- zinc blende SiC, point defect V_C: HSE06 transition level above valence band (+2/+1) 1.75 eV, transition level below conduction band (+2/+1) 0.47 eV, transition level above valence band (+1/0) 1.82 eV, transition level below conduction band (+1/0) 0.41 eV
- monoclinic ZrO2 in P2_1/c, Y_Zr–La_Zr center: HSE06 transition level above valence band (0/-2) 1.09 eV, transition level below conduction band (0/-2) 4.12 eV
- Mg5ZnO6 in C2/m, Al on Mg's site, site 2a at 0 0 0: DD-RSH-CAM transition level above valence band (+1/0) 7.40 eV, transition level below conduction band (+1/0) 0.04 eV
- ZnS in P3m1, point defect V_S, position 1a, x/a = 0, y/b = 0, z/c = 0.34: r²SCAN with HSE06 band edges (remark: further charges may be stable) transition level above valence band (+2/0) 1.61 eV, transition level below conduction band (+2/0) 1.77 eV, transition level above valence band (0/-2) 2.98 eV, transition level below conduction band (0/-2) 0.40 eV
- TlVO9S2 in P2_12_12_1, point defect Ti_V: r²SCAN with HSE06 band edges (remark: further charges may be stable) transition level above valence band (+1/-1) 1.21 eV, transition level below conduction band (+1/-1) 1.51 eV
- Al7Sr6O16F in I-42d, point defect Li_Sr, 8d: 0.64, 0.25, 0.12: r²SCAN with HSE06 band edges (remark: further charges may be stable) transition level above valence band (0/-1) 2.12 eV, transition level below conduction band (0/-1) 3.14 eV
- Pd3P2S8 in P-3m1, point defect H_i: r²SCAN+rVV10 with HSE06 band edges (remark: further charges may be stable) transition level above valence band (+1/-1) 1.79 eV, transition level below conduction band (+1/-1) 0.80 eV
- BaGe4O9 in P321, point defect H_i: DD-RSH-CAM transition level above valence band (+1/-1) 5.98 eV, transition level below conduction band (+1/-1) 1.30 eV